BEEF-vdW run on Ge2Hf2Pt (010) surface in C2/m, film thickness 8.1 Å finished: density of states within about 0.2 eV of the Fermi level = 0.719 states/eV per atom
BEEF-vdW run on Ti3Cu2Al4 in C2/m, (010) surface, 8.5 Å film finished: density of states within about 0.2 eV of the Fermi level = 0.820 states/eV per atom
DFT (r2SCAN) run on CoFeSi in P-62m finished: density of states within about 0.2 eV of the Fermi level = 0.377 states/eV per atom, spin polarisation near the Fermi level = -51.03 %, shear modulus (Hill average) = 101.3 GPa, Young's modulus (Hill average) = 260.8 GPa, elastic constant C11 = 334.2 GPa, elastic constant C12 = 127.3 GPa
vdW-DF-C09 run on Ir3LaMg3Y2 (010) surface in Amm2, film thickness 18.8 Å finished: density of states within about 0.2 eV of the Fermi level = 0.461 states/eV per atom
hybrid DFT (HSE06) run on Co2NiTa (100) surface in I-4m2, film thickness 5.4 Å finished: density of states within about 0.2 eV of the Fermi level = 0.354 states/eV per atom, spin polarisation near the Fermi level = -27.63 %, largest spin moment on one atom = 1.990 μB
MGGAC run on MgFe2 in P63/mmc, (10-10) surface, 8.3 Å film finished: density of states within about 0.2 eV of the Fermi level = 0.634 states/eV per atom, spin polarisation near the Fermi level = -50.35 %, largest spin moment on one atom = 3.063 μB
HISS run on N3Ti4 (100) surface in I4/mmm, film thickness 10.4 Å finished: density of states within about 0.2 eV of the Fermi level = 0.395 states/eV per atom
DFT-LDA run on NiP2Si (11-20) surface in P3m1, film thickness 3.4 Å finished: density of states within about 0.2 eV of the Fermi level = 0.652 states/eV per atom
DFT (r2SCAN) run on MoRuV (100) surface in P4/nmm, film thickness 6.0 Å finished: density of states within about 0.2 eV of the Fermi level = 0.907 states/eV per atom
hybrid DFT (HSE06) run on GeInN2Zr4 (11-20) surface in P-6m2, film thickness 4.9 Å finished: density of states within about 0.2 eV of the Fermi level = 0.538 states/eV per atom
v2-sregTM run on Ba2IrO6 in Fm-3m finished: density of states within about 0.2 eV of the Fermi level = 0.624 states/eV per atom
DFT (r2SCAN) run on GeLaRu2Si (100) surface in I4mm, film thickness 8.5 Å finished: density of states within about 0.2 eV of the Fermi level = 0.764 states/eV per atom
PBEsol+SOC run on Au2Zn2In in P4/mbm finished: density of states within about 0.2 eV of the Fermi level = 0.289 states/eV per atom
hybrid DFT (HSE06) run on Nb3Ru in Cmcm finished: density of states within about 0.2 eV of the Fermi level = 0.448 states/eV per atom
vdW-DF2 run on AgNi2Sn, (100) slab, ~9 Å slab cut parallel to {0001} of the hexagonal parent structure, with Ge occupying the outermost Sn sites finished: density of states within about 0.2 eV of the Fermi level = 0.667 states/eV per atom
rev-vdW-DF2 run on AgGe2Hf (100) surface in P4/nmm, film thickness 7.7 Å finished: density of states within about 0.2 eV of the Fermi level = 0.567 states/eV per atom
DFT (PBEsol) run on CoCu4Ni3 (11-20) surface in R3m, film thickness 4.9 Å finished: density of states within about 0.2 eV of the Fermi level = 1.200 states/eV per atom, spin polarisation near the Fermi level = -65.92 %, largest spin moment on one atom = 1.837 μB
v2-sregTM run on CoCrP2 in Pmc21 finished: density of states within about 0.2 eV of the Fermi level = 0.319 states/eV per atom, spin polarisation near the Fermi level = -46.92 %, largest spin moment on one atom = 1.259 μB
DFT (PBEsol) run on Al2Ni3 in Fdd2 finished: density of states within about 0.2 eV of the Fermi level = 0.563 states/eV per atom, shear modulus (Hill average) = 73.96 GPa, Young's modulus (Hill average) = 195.1 GPa, Poisson's ratio (Hill average) = 0.319, longitudinal speed of sound in a polycrystal = 6.473 km/s, transverse speed of sound in a polycrystal = 3.339 km/s
DFT-LDA run on TeTi (110) surface in Pnma, film thickness 9.7 Å finished: density of states within about 0.2 eV of the Fermi level = 1.112 states/eV per atom
DFT (PBEsol) run on Al2SrZn2, (100) slab, ≈8-Å-thick layer with the outermost Al substituted by Si, indices in the ordered crystal's lattice basis (remark: doubtful) finished: density of states within about 0.2 eV of the Fermi level = 0.361 states/eV per atom
DFT (r2SCAN) run on SnTe3 in P4/nmm, (001) surface, 12.9 Å film (remark: doubtful) finished: density of states within about 0.2 eV of the Fermi level = 0.466 states/eV per atom
DFT (r2SCAN) run on Ti2V2W3 in R-3m finished: density of states within about 0.2 eV of the Fermi level = 1.326 states/eV per atom
HISS run on Cu3Ga6La2 (10-10) surface in P-62m, film thickness 19.7 Å finished: density of states within about 0.2 eV of the Fermi level = 0.464 states/eV per atom
HISS+SOC run on Ga2Hf2Pt (100) surface in C2/m, film thickness 9.0 Å finished: density of states within about 0.2 eV of the Fermi level = 0.512 states/eV per atom
hybrid DFT (HSE06) run on BiPd4Pt, (010) slab, ≈8-Å-thick layer with the outermost Pd substituted by Ni, indices in the ordered crystal's lattice basis finished: density of states within about 0.2 eV of the Fermi level = 0.350 states/eV per atom, spin polarisation near the Fermi level = 1.60 %, largest spin moment on one atom = 0.971 μB
DFT (PBEsol) run on ZrMnPt2, (100) film, about 8 Å thick finished: density of states within about 0.2 eV of the Fermi level = 0.882 states/eV per atom, spin polarisation near the Fermi level = -19.60 %, largest spin moment on one atom = 3.891 μB
DFT (r2SCAN) run on NbNi2 (001) surface in I4/mmm, film thickness 7.8 Å finished: density of states within about 0.2 eV of the Fermi level = 0.959 states/eV per atom
MS-B86bl run on PTeU (100) surface in I4/mmm, film thickness 8.0 Å finished: density of states within about 0.2 eV of the Fermi level = 1.451 states/eV per atom, spin polarisation near the Fermi level = 62.36 %, largest spin moment on one atom = 1.705 μB
MVS run on VFePt2 in Pmmn, (100) surface, 6.4 Å film (remark: doubtful) finished: density of states within about 0.2 eV of the Fermi level = 0.839 states/eV per atom, spin polarisation near the Fermi level = -47.89 %, largest spin moment on one atom = 3.212 μB
DFT (PBEsol) run on Cu2GaHf2 (101) surface in P4/mbm, film thickness 13.2 Å finished: density of states within about 0.2 eV of the Fermi level = 0.699 states/eV per atom
MS-B86bl run on Cu3Sn in Pm-3m finished: density of states within about 0.2 eV of the Fermi level = 0.273 states/eV per atom, mean Fermi velocity = 11.07 10⁵ m/s